Computed values

diamond-cubic germanium, Si on a lattice site neighboring As on a lattice site (Si_Ge–As_Ge), at the experimental lattice parameters, charge state +1 by r2SCAN meta-GGA => Bader charge of Ge (mean over 3 atoms 3.0 Å from the defect's centre) -0.07 e, Bader charge of Ge (mean over 3 atoms 3.1 Å from the defect's centre) 0.11 e, Bader charge of Ge (mean over 7 atoms 4.2 Å from the defect's centre) 0.01 e, Bader charge of Ge (mean over 3 atoms 5.0 Å from the defect's centre) 0.01 e, Bader charge of Ge (mean over 3 atoms 5.1 Å from the defect's centre) 0.00 e
Si0.5Ge0.5(100)-(2×1):H with one H per dimer atom, surface Ge atom (bonded to H and 2 Ge, and to Si of the adsorbate; 0.1 Å above the adsorbate-free surface's top heavy atom) beside reacted SiH2 (inserted into a surface Ge-Si bond), adsorbed at a surface density of 0.82 × 10¹⁴ per cm² by r2SCAN on r2SCAN+rVV10 geometries (remark: one random arrangement of the alloy; other products may be lower) => Bader charge of Ge (ground state) 0.15 e, Bader charge of Ge (with the core hole, counting its charge) -0.25 e
rutile germania (P42/mnm, tetragonal), F at the O position (F_O), charge state +1 by r2SCAN meta-GGA => Bader charge of Ge (mean over 2 atoms 2.0 Å from the defect's centre) 2.59 e, Bader charge of Ge (one atom 2.1 Å from the defect's centre) 2.58 e, Bader charge of O (one atom 2.4 Å from the defect's centre) -1.27 e, Bader charge of O (mean over 4 atoms 2.6 Å from the defect's centre) -1.28 e, Bader charge of O (mean over 4 atoms 2.7 Å from the defect's centre) -1.28 e, Bader charge of O (mean over 2 atoms 2.9 Å from the defect's centre) -1.28 e